{"formula": "rhombohedral Cs2Ca(TeO3)2", "sg": "R-3m", "xc": "r²SCAN", "electron density-of-states effective mass [m₀]": 6.9, "NC (300 K) [cm^-3]": 4.5e+20, "energy difference between the first and second conduction bands [eV]": 0.26, "effective hole mass [m₀]": 4.6, "hole DOS mass mdh [m₀]": 10, "effective density of states at the valence band edge at 300 K [cm^-3]": 8.4e+20}
{"formula": "Ba2CuIO6", "sg": "I4/mmm", "xc": "r²SCAN", "DOS at EF [per eV per atom]": 0.13}